Computed values

PdAg6(11-20) surface (space group R-3m, No. 166) was studied in DFT (PBEsol), where its surface energy equals 1.10 J/m2.
Within r2SCAN, for its lowest face, Fe2Ir (space group Cmcm, No. 63) is found to have an E_surf of 2.18 J/m2 and a workfunction ϕ of 5.01 eV.
Within r2SCAN+U, SrCr10O15 (space group Cmce, No. 64) is found to have a formation energy of -2.33 eV per atom.
Within r2SCAN meta-GGA, CaZnO2 (space group Pnma, No. 62) is found to have a formation energy of -2.39 eV per atom.